Calculations on a neutral Mo-on-W antisite in TaW2MoSe8 (space group P-6m2) (36-atom cell) with rVV10 yield an electronic density of states near the Fermi level (within about 0.4 eV) of 0.237 states/eV per atom.
Calculations on tetragonal BaGeN4SnSr (space group I-4, No. 82) with PBEsol yield an average electron effective mass of 0.27 m_0.
With LDA, we obtain for germanium on the phosphorus site (next to 1 Al and 3 Ga) in rhombohedral Al3Ga2N3P2 (space group R3m, No. 160) (1 in 8) an electronic density of states near the Fermi level (within about 0.4 eV) of 0.118 states/eV per atom.
With r2SCAN+SOC, we obtain for triclinic CsHg2Rb (space group P-1, No. 2) an electronic density of states near the Fermi level (within about 0.4 eV) of 0.654 states/eV per atom.
With HSE06, we obtain for HfZr3Pd2 (space group P4mm) an electronic density of states near the Fermi level (within about 0.4 eV) of 0.561 states/eV per atom, a G_VRH of 56.38 GPa, a Hill-averaged Young's modulus of 148.1 GPa, a stiffness matrix element C11 of 227.7 GPa, a stiffness matrix element C12 of 78.51 GPa and a stiffness matrix element C13 of 106.4 GPa.
With rev-vdW-DF2, we obtain for tetragonal Al3Sc4Ti (space group P4/mmm, No. 123) an electronic density of states near the Fermi level (within about 0.4 eV) of 0.789 states/eV per atom, a spin polarisation near the Fermi level of 7.06 % and a largest local magnetic moment (spin contribution) of 1.525 μB.
Calculations on P substituting for O (site 2 of 3) in SrSnO3 (space group P21/m) (1 in 18) with r2SCAN+D3(BJ)-ATM yield a total magnetic moment per cell of 1 μB and a largest local magnetic moment (spin contribution) of 0.493 μB.
Calculations on the (100) monoclinic BaCa8Sr4 surface (space group C2/m, No. 12) (12.6 Å film) with PBEsol yield an electronic density of states near the Fermi level (within about 0.2 eV) of 1.366 states/eV per atom.
With r2SCAN+D4, we obtain for a neutral zinc monovacancy in monoclinic Cl3LiZn (space group C2/m, No. 12) (30-atom cell) a total magnetic moment per cell of 2 μB and a largest local magnetic moment (spin contribution) of 0.861 μB.
Calculations on a freestanding sheet of CF2Ti2 MXene (1 layer) with LDA (remark: doubtful: it includes the strain energy of another functional's geometry) yield a formation enthalpy of -2.36 eV atom⁻¹.
With PBEsol+D3(BJ), we obtain for gallium on the cadmium site (site 4 of 6) in trigonal Cd6STe5 (space group P3m1, No. 156) (1 in 18) a calculated widest gap in the density of states around EF of 0.288 eV and a calculated highest occupied to lowest unoccupied eigenvalue gap of 0.000 eV.
With PBEsol, we obtain for neutral antisite aluminum on the magnesium sublattice (8-fold site) in tetragonal AlMg4Sc5 (space group P4/mmm, No. 123) (40-atom cell) an electronic density of states near the Fermi level (within about 0.4 eV) of 0.938 states/eV per atom.
With r2SCAN, we obtain for the (100) surface of NbNiGe (space group Pnma) (9.4 Å film) a work function Φ of 4.79 eV.
With PBEsol, we obtain for the (101) surface of Mg5Ag4Zn (space group P4/mmm) (9.8 Å film) a surface energy γ of 1.16 J/m^2.
With HSE06, we obtain for chromium on the manganese site in triclinic MnO4Pd (space group P-1, No. 2) (1 in 6) (remark: doubtful: the cell isn't fully relaxed) a calculated widest gap in the density of states around EF of 1.135 eV, a calculated highest occupied to lowest unoccupied eigenvalue gap of 1.135 eV, a total magnetic moment per cell of 1 μB and a largest local magnetic moment (spin contribution) of 2.660 μB.
Calculations on orthorhombic CaO4Y2 (space group Cmcm, No. 63) with HSE06 yield a calculated widest gap in the density of states around EF of 4.766 eV and a calculated highest occupied to lowest unoccupied eigenvalue gap of 4.766 eV.